Calculated properties

compound	space group	method	remark	result
tetragonal BaZn2ThO5	P4/mmm	r2SCAN	or more	mh* along the heaviest direction 50 m0
orthorhombic KIn(CO3)2	Pbcn	r2SCAN	-	average volume per atom 13.0 A^3/atom